| formula | system | theory | remark | log10 of the rate constant of the reaction from the adsorbed state in s⁻¹ (250 °C) |
|---|---|---|---|---|
| amorphous HfO2 film surface with an areal OH density of 6.7/nm² | reaction HfI4 → HfI4* (between the inhibitors) at a full inhibitor layer of (dimethylamino)trimethylsilane (bound by SiMe3(NMe2) + H* → SiC3H9* + C2H7N; 2.5 per nm²), less one molecule per cell,, surface cell area 1.19 nm², p = 10 Pa | transition-state theory on optB88-vdW//r2SCAN+rVV10 | not checked against measurements; a higher saddle may lie on the way; a lower path may exist; from a constrained structure, not a true saddle; one patch of a glass that a learned potential made; the top may be a constrained point on the way into the layer; with estimated vibrations | 5.3 |